Calculated properties

crystal  space group  system  method  remark  distance from Pd to Si (the 3 nearest Si) [Å]  stretching force constant between Pd and Si (the 3 nearest Si) [eV/Å²]  distance from Pd to Si (the 4th nearest Si) [Å]  stretching force constant between Pd and Si (the 4th nearest Si) [eV/Å²]
4H-SiC  P63mc  Pd on C's site, 4H polytype, hexagonal (h) C site, charge +2  hybrid DFT (HSE06)  from a small supercell, whose images affect the defect strongly  2.21  14.2  2.23  13.2